Simulation summary

We ran hybrid DFT (HSE06) on the N interstitial in α-aluminum oxide (space group R-3c) (remark: a lower state may be missing; a further charge may be stable; this method missed its lab check) and found that its highest stable charge is 3 e.

We ran hybrid DFT (HSE06) on a P-on-S substitution in wurtzite cadmium sulphide (remark: not checked against measurements) and found that its highest stable charge is 3 e and its lowest stable charge is -1 e.

We ran r²SCAN with HSE06 band edges on the Al interstitial in cubic boron nitride (space group F-43m) (remark: a lower state may be missing; the guest may have taken a host atom's site; a further charge may be stable) and found that its highest stable charge is 3 e and its lowest stable charge is -1 e.

When a Ge-on-Si substitution in beta-silicon nitride is calculated with r²SCAN with HSE06 band edges, the highest stable charge is 0.00 e and the lowest stable charge is -2 e.

When interstitial B in InAl7N8 (space group Cm) (an ordered alloy) is calculated with DD-RSH-CAM (remark: a lower state may be missing; this method missed its lab check), the highest stable charge is 3 e and the lowest stable charge is -1 e.

When a B-on-O substitution in trigonal lithium niobate is calculated with hybrid DFT (HSE06) (remark: a further charge may be stable), the highest stable charge is 5 e and the lowest stable charge is -3 e.

We ran r²SCAN with HSE06 band edges on an In-on-Hf substitution in orthorhombic ordered Hf0.5Zr0.5O2 (space group Cmmm) (remark: a further charge may be stable; this method missed its lab check) and found that its highest stable charge is 0.00 e and its lowest stable charge is -1 e.

When a vanadium-on-Al substitution in monoclinic Al7BN8 (space group Cm) (an ordered alloy, on the 4b site with 4 N neighbours at a mean 1.90 Å) is calculated with hybrid DFT (HSE06) (remark: this method missed its lab check), the highest stable charge is 2 e.